Simulation summary

According to PBEsol, the band of the Si-O stretch of OH bonded to Si (mixed with the bend of OH bonded to Si; motion of the slab's own bonds; 8 modes per cell) at the reacting site after the step O-SiMe3* + AlCl3 → O-AlCl2* + SiMe3Cl (earlier: SiMe3(NMe2) binds at O-H and loses NMe2 as HNMe2) on Q³ α-cristobalite SiO2(101) surface (4.9 SiOH nm⁻²) (1.6 nm² surface cell) (remark: not checked against measurements; the product may have lower forms) has an infrared intensity (per cell, field normal to the surface) of 530 km/mol.